Cu at the Σ7 (21-30)[0001] symmetric tilt grain boundary in hcp Ru, 1.64 solutes per nm² of boundary / r2SCAN (remark: this method missed its lab check) / segregation energy from its most stable site in bulk Ru (negative if bound) (most stable site): -0.68 eV